Ba4HfO6 (space group No. 167), manganese-for-hafnium substitution / the study of a defect (r2SCAN, against HSE06's band edges) / formation energy of the defect with the Fermi level at mid-gap, under growth conditions that favour it: 0.05 eV